First-principles data

| Crystal | Space group | Case | Theory | Remark | Result |
|---|---|---|---|---|---|
| Fe2Co2Ni | R3m, no. 160 | under biaxial strain of -4.5% in the (0001) plane | BLYP | - | net moment 1.56 μB per atom |
| SnMgO2 | P4mm | - | r²SCAN+rVV10 | doubtful: it includes the strain energy of another functional's geometry | energy of formation -1.99 eV per atom |
| HfTiGe2 | Pmma, no. 51 | under biaxial strain of +3% in the (001) plane | PBE | - | theoretical band gap 0.00 eV |
| GeSi5N8 | Pm, no. 6 | - | PBEsol | - | theoretical band gap 3.84 eV |
| HgCd5Te6 | Cm | - | r2SCAN | - | mean electron mass 0.07 electron masses |
| Ga2AlAs3 | Imm2, no. 44 | under biaxial strain of +0.75% in the (001) plane | PBE+D3(BJ) | - | theoretical band gap 0.84 eV |
| Mg3Sb2P4 | P-43m | +3.6% biaxial strain in the (001) plane, other dimensions held | r2SCAN | - | lowest optical phonon at the zone centre (negative if imaginary) -35.18 cm⁻¹ |
| SnSi3Ge4 | Pmm2, no. 25 | - | PBE0 | - | theoretical band gap 1.51 eV |